First-principles data

Task: estimate the HSE result for monoclinic rubidium tantalate [C2/m].
Answer: computed energy gap 5.17 eV

Task: estimate the r²SCAN result for the (331) facet of D03 TaW3.
Answer: surface formation energy 3.66 J/m^2

Q: What does HSE06+D3 give for rhombohedral GaSiTe [R-3m]?
A: The computed energy gap is 0.94 eV.

Q: What does r²SCAN+rVV10 give for In3S4 [R-3m]?
A: The ρ is 5.05 g cm⁻³, the formation energy ΔEcp relative to the most competing phases is 44 meV/atom, the E_coh is 3.60 eV per atom and the DOS(EF) is 0.13 per eV per atom.